Calculated properties

Formula	Space group	Method	Result
orthorhombic BaMoOF4	Pbcm	r2SCAN+U	minimum Mo–O interatomic distance 1.91 angstrom; minimum Mo–F interatomic distance 2.00 angstrom; minimum Ba–F interatomic distance 2.56 angstrom
Zr6In2ON	I4/mmm	r2SCAN	minimum Zr–N interatomic distance 2.19 angstrom; minimum Zr–O interatomic distance 2.21 angstrom; minimum Zr–In interatomic distance 3.11 angstrom